DFT results

With PBEsol ΔSCF on r2SCAN geometries, we obtain for Be on Al's site next to Si on Al's site in zinc-blende AlAs in F-43m (charge 0, atom: As with 1 Be at 2.35 Å, 1 Si at 2.38 Å and 2 Al at 2.49 Å, 2.4 Å from the defect) (remark: such values missed their lab check; one k-point can split like atoms by about 0.3 eV) an As 3d binding energy shift with respect to the pristine bulk of 0.21 eV.
Calculations on a Sn–vacancy defect pair (SnGa–VAs) in zinc blende GaAs in F-43m (charge 0, atom: As with 3 Ga at 2.43 to 2.45 Å and 1 Sn at 2.68 Å, 2.7 Å from the defect) with PBEsol ΔSCF on r2SCAN geometries (remark: such values missed their lab check; one k-point can split like atoms by about 0.3 eV) yield an As 3d binding energy shift with respect to the pristine bulk of -0.16 eV.